Calculated properties

rhombohedral K₂LiYI₆ (space group R3, No. 146) | PBEsol | elastic constant C13: 10.26 GPa | elastic constant C33: 18.16 GPa | elastic constant C44: 5.78 GPa | Poisson's ratio νH in the Hill approximation: 0.342 | polycrystalline longitudinal sound velocity: 2.354 km/s | transverse acoustic velocity vT in polycrystalline form: 1.153 km/s